compound, system, method, remark, VBM of the upper half of the slab vs. vacuum [eV], "lowest unoccupied state in the upper half of the slab, referenced to the vacuum level [eV]"
"a rearranged form of fluorinated rutile TiO2(110), with terminal F and bridging F, after replacing 3.5 O per nm² by 2 F each", 1.15 nm² cell, r2SCAN+rVV10, "a rebuilt layer, which a real surface needn't reach; sensitive to the slab's thickness", -9.56, -6.48
"hydroxylated wurtzite ZnO(0001), with 5.6 bridging OH per nm², after replacing 1.8 OH per nm² by Cl", 1.08 nm² cell, HSE06//r2SCAN+rVV10, "a rebuilt layer, which a real surface needn't reach; the polar slab has an unscreened field", -6.44, -3.51